NiCo (space group R-3m)
functional: WC
remark: doubtful: it includes the strain energy of another functional's geometry
E_f: 0.01 eV/atom